Calculated properties

rhombohedral GaScAs₂ [R3m] was studied in PET-OMAD-S+D3(BJ) (machine-learned potential), where its V/N equals 24 Å³ per atom.
orthorhombic SrGaSi [Pmma] (SL with (m, n) = (1, 1)) was studied in PBEsol, where its heat of formation equals -0.5 eV atom⁻¹.
Sc4AlGaN6 [P4/mmm] (1 + 1 superlattice) was studied in PBEsol, where its crystal density equals 4.731 g cm⁻³, its mean nearest-neighbour (NN) spacing equals 2.124 Å, its cell length a equals 3.112 Å, its c-axis lattice parameter equals 13.07 Å, its mean Ga–neighbor distance (6 nearest neighbors) equals 2.188 Å and its mean Al–neighbor distance (6 nearest neighbors) equals 2.157 Å.
Within PBE+D3(BJ), a two-dimensional structure of InSe (indium monoselenide) (double layer, 180° relative rotation, Se facing a hollow of the other layer) is found to have an ionization potential (IP) of 5.6 eV.
tetragonal BaSrMoWO₆ [P4mm] (SL with (m, n) = (1, 1)) was studied in PBE (remark: doubtful: it includes the strain energy of another functional's geometry), where its heat of formation equals -2.4 eV atom⁻¹.
Within PBE+rVV10L, a two-dimensional structure of InGaS₂ (parallel bilayer, S-on-S stacking) (remark: doubtful) is found to have an ionization potential (IP) of 6.4 eV.
Within LDA, a two-dimensional structure of FeI₂ (ferrous iodide) is found to have a magnetic moment per atom of 1.3 μ_B/atom.
Pb4C2SiGe [Pm] (1 + 1 superlattice) was studied in WC, where its V/N equals 25 Å³ per atom.
Within PBEsol, orthorhombic SrCa [Pmmm] (SL with (m, n) = (3, 3)) is found to have a mean Sr–neighbor distance (12 nearest neighbors) of 4.078 Å.
A two-dimensional structure of SnBiSbTe₄ (bilayer, 0° twist, Te over deeper-lying Te) was studied in rev-vdW-DF2, where its cell length a equals 4.387 Å, its mean nearest-neighbour (NN) spacing equals 3.096 Å, its thickness d from the bottommost to the topmost atom equals 25.18 Å and its centre-to-centre interlayer spacing equals 13.98 Å.
Within PBE+D3, a two-dimensional structure of InTe (indium monotelluride) is found to have a theoretical energy band gap of 1.7 eV.
Within rev-vdW-DF2, a two-dimensional structure of MoTe₂ (molybdenum ditelluride) (double layer, interlayer rotation 180°, Te at the Mo top site) is found to have an interlayer binding energy of the bilayer of 0.359 J m-2.
Within MS2, Cs2CdPbBr6 [P4/mmm] (2 + 2 superlattice) (remark: doubtful: it includes the strain energy of another functional's geometry) is found to have a heat of formation of -1.4 eV atom⁻¹.
A two-dimensional structure of CaCl₂ (calcium chloride) (180°-twisted bilayer, Cl-on-Cl stacking) was studied in r2SCAN+D3(BJ), where its ionization potential (IP) equals 8.5 eV.
Within PET-MAD-S 1.6 (machine-learned potential), trigonal ZnHgSTe [P3m1] is found to have a V/N of 27 Å³ per atom.
Within PET-OMAD-S+D3(BJ) (machine-learned potential), a two-dimensional structure of MoS₂ (molybdenum(IV) sulfide) (bilayer, 0° twist, S at the hollow site) is found to have an interlayer binding energy of the bilayer of 0.857 J m-2.